[GGA-PBE] orthorhombic AlAsPSb in Pmm2, no. 25, under 1 GPa pressure (remark: doubtful): cell parameter along the b axis = 4.406 Å, unit-cell parameter c = 6.031 Å
[GGA-PBE] BaCu2SnSe4 in Ama2, -0.8% biaxial strain in the (100) plane: largest Se–ligand distance in the first coordination shell = 2.612 Å
[PBE+D3(BJ)] B2NSb in Cmm2: density ρ = 4.394 g/cm³, average nearest-neighbor distance ⟨d_NN⟩ = 1.632 Å, unit-cell edge length a = 2.911 Å, cell parameter along the b axis = 7.167 Å, unit-cell parameter c = 5.703 Å, average nearest-neighbor distance at the 3-coordinate Sb site = 2.117 Å
[r²SCAN] tetragonal GePd₂Si in P4mm, no. 99: average Fermi velocity = 7.933 10⁵ m/s
[optB88-vdW] orthorhombic Mo₂ReS₈W in Pmm2, no. 25, +0.75% uniaxial strain parallel to [001]: mean atomic volume = 18.5 Å³/atom
[Stillinger-Weber (force field)] monoclinic CdS₃SeZn₃ in Pm, no. 6: mean atomic volume = 21.9 Å³/atom
[LDA] SSe₃W₂, freestanding sheet (remark: doubtful): VBM depth below vacuum = 5.64 eV
[GGA-PBEsol] K2TlScBr6 in Fm-3m, at 4 GPa: effective mass of electrons = 0.88 m_0